formula, system, theory, remark, result
Si36N22C28H54 model of a-SiCN:H at 39 at% H, "reaction Si-N + HF → Si-F + H-N of one molecule with one Si-N bond, at one 1.76 Å bond picked for a low transition state, with the attacked Si bonded to 1 H, 1 N and 2 C, and the leaving N to 3 Si at angles of 106° and 117° to the bond, with the molecule beside it, before it reacts", r²SCAN+rVV10, the glass is a bond-switching model, net Bader charge of the silicon atom under attack 2.82 e; Bader charge q(N) of the leaving atom -2.26 e; atoms-in-molecules (AIM) net charge of the molecule's fluorine -0.80 e; Bader charge of the transferred hydrogen 0.70 e
"amorphous H12Si108 (a-Si:H, 10 at.% H)", "reaction Si-Si + NH3 → Si-NH2 + H-Si of one molecule with one Si-Si bond, at one 2.36 Å bond picked as typical, with the attacked Si bonded to 4 Si, and the leaving Si to 4 Si at angles of 88°, 102° and 111° to the bond, at the transition state", r²SCAN+rVV10, a learned potential made the glass; other bonds change too; a higher saddle may lie on the way, net Bader charge of the silicon atom under attack 0.08 e; Bader charge q(Si) of the leaving atom 0.08 e; atoms-in-molecules (AIM) net charge of the molecule's nitrogen -1.47 e; Bader charge of the transferred hydrogen -0.33 e
amorphous SiC:H with a hydrogen content of 42 at.% (simulation cell Si40C44H60), "reaction Si-CH3 + NH3 → Si-NH2 + CH4 of one molecule with one Si-CH3 bond, at one 1.85 Å bond picked for a low transition state, with the attacked Si bonded to 4 C, and the leaving C to 3 H and 1 Si at angles of 105°, 111° and 116° to the bond, with the molecule beside it, before it reacts", r²SCAN+rVV10, the glass is a bond-switching model, net Bader charge of the silicon atom under attack 2.78 e; Bader charge q(C) of the leaving atom -0.76 e; atoms-in-molecules (AIM) net charge of the molecule's nitrogen -1.22 e; Bader charge of the transferred hydrogen 0.41 e
hydrogenated amorphous silicon carbonitride (SiCN:H) with 21% H (modelled as Si46N32C26H28), "reaction Si-C + HF → Si-F + H-C of one molecule with one Si-C bond, at one 1.88 Å bond picked as typical, with the attacked Si bonded to 4 C, and the leaving C to 1 H and 3 Si at angles of 92°, 113° and 137° to the bond, with the molecule beside it, before it reacts", r²SCAN+rVV10, the glass is a bond-switching model, net Bader charge of the silicon atom under attack 2.68 e; Bader charge q(C) of the leaving atom -2.18 e; atoms-in-molecules (AIM) net charge of the molecule's fluorine -0.79 e; Bader charge of the transferred hydrogen 0.72 e
amorphous SiOCN with 11% H (modelled as Si40O40N18C10H14), "reaction Si-C + H2O → Si-OH + H-C of one molecule with one Si-C bond, at one 1.88 Å bond picked as typical, with the attacked Si bonded to 2 O, 1 N and 1 C, and the leaving C to 2 H and 2 Si at angles of 106°, 106° and 129° to the bond, before the molecule comes", r²SCAN+rVV10, the glass is a bond-switching model, net Bader charge of the silicon atom under attack 3.11 e; Bader charge q(C) of the leaving atom -1.49 e
bridged organosilica glass (SiCOH) with 25% CH2 and 75% O bridges (simulated as Si32C16O48H32), "reaction Si-C + NH3 → Si-NH2 + H-C of one molecule with one Si-C bond, at one 1.88 Å bond picked for a low transition state, with the attacked Si bonded to 1 O and 3 C, and the leaving C to 2 H and 2 Si at angles of 103°, 112° and 120° to the bond, before the molecule comes", r²SCAN+rVV10, the glass is a bond-switching model, net Bader charge of the silicon atom under attack 2.91 e; Bader charge q(C) of the leaving atom -1.43 e
porous carbon-doped oxide (SiCOH) with a methyl-to-silicon ratio of 2:3 (Si27C18O45H54 supercell), "reaction Si-O + HCl → Si-Cl + H-O of one molecule with one Si-O bond, before the reactant molecule is introduced, at a 1.61 Å bond chosen as representative, target Si bound to 4 O, leaving-group O shared by 2 Si with a bridging angle of 149°", r²SCAN+rVV10, the glass is a bond-switching model, net Bader charge of the silicon atom under attack 3.26 e; Bader charge q(O) of the leaving atom -1.65 e
"amorphous SiO2 of ordinary density, built by bond switching", "reaction Si-O + NH3 → Si-NH2 + H-O of one molecule with one Si-O bond, at one 1.63 Å bond picked for a low transition state, with the attacked Si bonded to 4 O, and the leaving O to 2 Si at an angle of 131° to the bond, in the product", r²SCAN+rVV10, the glass is a bond-switching model, net Bader charge of the silicon atom under attack 3.24 e; Bader charge q(O) of the leaving atom -1.47 e; atoms-in-molecules (AIM) net charge of the molecule's nitrogen -1.65 e; Bader charge of the transferred hydrogen 0.66 e
amorphous SiBCN with 8 at.% H (Si28B24N54C8H10 model), "reaction Si-N + H2 → Si-H + H-N of one molecule with one Si-N bond, at one 1.9 Å bond picked for a low product, with the attacked Si bonded to 3 N and 1 C, and the leaving N to 1 B and 2 Si at angles of 103° and 154° to the bond, before the molecule comes", r²SCAN+rVV10, the glass is a bond-switching model, net Bader charge of the silicon atom under attack 2.91 e; Bader charge q(N) of the leaving atom -2.28 e
Si36F8O68 model of FSG (SiOF) containing 7 atom % F, "reaction Si-F + H2O → Si-OH + HF of one molecule with one Si-F bond, at one 1.59 Å bond picked for a low transition state, with the attacked Si bonded to 1 F and 3 O, and the leaving F to 1 Si, in the product", r²SCAN+rVV10, the glass is a bond-switching model, net Bader charge of the silicon atom under attack 3.26 e; atoms-in-molecules (AIM) net charge of the molecule's oxygen -1.48 e
low-k organosilicate glass (SiCOH) with a 1:3 CH3:Si ratio (Si30C10O55H30 supercell), "reaction Si-CH3 + HF → Si-F + CH4 of one molecule with one Si-CH3 bond, at one 1.83 Å bond picked for a low transition state, with the attacked Si bonded to 3 O and 1 C, and the leaving C to 3 H and 1 Si at angles of 109°, 111° and 113° to the bond, before the molecule comes", r²SCAN+rVV10, the glass is a bond-switching model, net Bader charge of the silicon atom under attack 3.15 e; Bader charge q(C) of the leaving atom -0.81 e
a-SiN:H with 20 at.% H (Si44N62H26 model), "reaction Si-H + NH3 → Si-NH2 + H2 of one molecule with one Si-H bond, at one 1.48 Å bond picked as typical, with the attacked Si bonded to H at 1.48, N at 1.73, N at 1.74 and N at 1.81 Å, and the leaving H to 1 Si, at the transition state", r²SCAN+rVV10, the glass is a bond-switching model, net Bader charge of the silicon atom under attack 3.07 e; Bader charge q(H) of the leaving atom -0.58 e; atoms-in-molecules (AIM) net charge of the molecule's nitrogen -1.49 e; Bader charge of the transferred hydrogen 0.44 e
silicon-rich hydrogenated amorphous silicon nitride (SiN:H) with 13% H (modelled as Si52N56H16), "reaction Si-Si + HF → Si-F + H-Si of one molecule with one Si-Si bond, at one 2.33 Å bond picked as typical, with the attacked Si bonded to 3 N and 1 Si, and the leaving Si to 2 N and 2 Si at angles of 102°, 111° and 134° to the bond, in the product", r²SCAN+rVV10, the glass is a bond-switching model, net Bader charge of the silicon atom under attack 3.11 e; Bader charge q(Si) of the leaving atom 2.20 e; atoms-in-molecules (AIM) net charge of the molecule's fluorine -0.89 e; Bader charge of the transferred hydrogen -0.67 e
amorphous SiO2 with one OH group per six Si atoms (Si36O75H6 model), "reaction Si-OH + H2O → Si-OH + H2O of one molecule with one Si-OH bond, at one 1.62 Å bond picked for a low transition state, with the attacked Si bonded to 4 O, and the leaving O to 1 H and 1 Si at an angle of 114° to the bond, in the product", r²SCAN+rVV10, the glass is a bond-switching model, net Bader charge of the silicon atom under attack 3.25 e; atoms-in-molecules (AIM) net charge of the molecule's oxygen -1.47 e
hydrogen-free silicon oxycarbide glass with 9 atomic percent carbon (simulated as Si42C10O64), "reaction Si-C + NH3 → Si-NH2 + H-C of one molecule with one Si-C bond, at one 1.89 Å bond picked as typical, with the attacked Si bonded to 2 O and 2 C, and the leaving C to 4 Si at angles of 84°, 103° and 112° to the bond, before the molecule comes", r²SCAN+rVV10, the glass is a bond-switching model, net Bader charge of the silicon atom under attack 3.01 e; Bader charge q(C) of the leaving atom -2.68 e
x = 1.5 composition of a-SiOₓ modeled by Si44O66, "reaction Si-Si + HF → Si-F + H-Si of one molecule with one Si-Si bond, at one 2.37 Å bond picked for a low product, with the attacked Si bonded to 3 O and 1 Si, and the leaving Si to 2 O and 2 Si at angles of 99°, 109° and 117° to the bond, with the molecule beside it, before it reacts", r²SCAN+rVV10, the glass is a bond-switching model, net Bader charge of the silicon atom under attack 2.21 e; Bader charge q(Si) of the leaving atom 1.97 e; atoms-in-molecules (AIM) net charge of the molecule's fluorine -0.81 e; Bader charge of the transferred hydrogen 0.76 e
methyl-terminated OSG (SiCOH) with Me/Si = 1.0 (Si22C22O33H66 cell), "reaction Si-O + HCl → Si-Cl + H-O of one molecule with one Si-O bond, at one 1.63 Å bond picked as typical, with the attacked Si bonded to 3 O and 1 C, and the leaving O to 2 Si at an angle of 145° to the bond, before the molecule comes", r²SCAN+rVV10, the glass is a bond-switching model, net Bader charge of the silicon atom under attack 3.16 e; Bader charge q(O) of the leaving atom -1.64 e
Na2Si2O5 glass, "reaction Si-O + H2O → Si-OH + H-O of one molecule with one Si-O bond, at one 1.56 Å bond picked as typical, with the attacked Si bonded to 4 O, and the leaving O to 1 Si and 3 Na at angles of 112°, 113° and 144° to the bond, at the transition state", r²SCAN+rVV10, a learned potential made the glass; other bonds change too; the attacked bond doesn't fully break, net Bader charge of the silicon atom under attack 3.21 e; Bader charge q(O) of the leaving atom -1.53 e; atoms-in-molecules (AIM) net charge of the molecule's oxygen -1.36 e; Bader charge of the transferred hydrogen 0.65 e
Si2N2O glass, "reaction Si-N + HBr → Si-Br + H-N of one molecule with one Si-N bond, at one 1.73 Å bond picked for a low transition state, with the attacked Si bonded to 1 O and 3 N, and the leaving N to 3 Si at angles of 93° and 156° to the bond, in the product", r²SCAN+rVV10, a learned potential made the glass; the attacked bond doesn't fully break, net Bader charge of the silicon atom under attack 3.03 e; Bader charge q(N) of the leaving atom -2.04 e; atoms-in-molecules (AIM) net charge of the molecule's bromine -0.70 e; Bader charge of the transferred hydrogen 0.47 e
Si4O5N2 glass, "reaction Si-N + HF → Si-F + H-N of one molecule with one Si-N bond, at one 1.71 Å bond picked as typical, with the attacked Si bonded to 1 O and 3 N, and the leaving N to 3 Si at angles of 113° and 119° to the bond, in the product", r²SCAN+rVV10, a learned potential made the glass; the attacked bond doesn't fully break, net Bader charge of the silicon atom under attack 3.18 e; Bader charge q(N) of the leaving atom -2.05 e; atoms-in-molecules (AIM) net charge of the molecule's fluorine -0.87 e; Bader charge of the transferred hydrogen 0.49 e